First-principles data

| formula | symmetry | case | method | remark | density of states within about 0.4 eV of the Fermi energy [states/eV per atom] |
|---|---|---|---|---|---|
| Nb2CoRuAl | C2/c | - | HLE17 | - | 0.937 |
| BaNb4O6 | Cmmm | Cl substituting for O (4-fold site), 1 in 18 | DFT-PBEsol | - | 0.320 |
| VMn2As | Fm-3m, no. 225 | - | DFT-r2SCAN | - | 0.349 |
| Y5SbSe4 | C2/m | Br substituting for Se (site 2 of 2), 1 in 20 | DFT-r2SCAN | - | 0.475 |
| ZrMoAl6 | P4/mmm, no. 123 | Hf substituting for Zr, 1 of 4 replaced | r2SCAN-L | - | 0.366 |
| Ga2Al4N3As3 | P3m1, no. 156 | - | DFT (LDA) | - | 0.092 |
| ScPt7 | Fm-3m, no. 225 | - | DFT-r2SCAN | - | 0.903 |
| NiAs-type aluminium arsenide | - | Cu substituting for Al, 16.7% Cu doping | MS2 | - | 0.343 |
| IrAl3 | P6_3/mmc, no. 194 | Pt substituting for Ir, 25% Pt doping | LAK | - | 0.145 |
| TaNbRu4Co2 | P4/mmm, no. 123 | neutral antisite Co on the Ru sublattice, 32-atom simulation cell | DFT-HSE06 | - | 0.708 |
| Yb2Ni12P7 | P-6, no. 174 | Se substituting for P (3-fold site), 1 of 14 replaced | DFT-r2SCAN | doubtful: the average over energy may be far from the value at the Fermi level itself, and can even change the other way | 1.174 |
| ZrVRh6 | P4/mmm, no. 123 | neutral antisite Zr on the vanadium sublattice, 32-atom simulation cell | r2SCAN+D3(BJ) | - | 0.724 |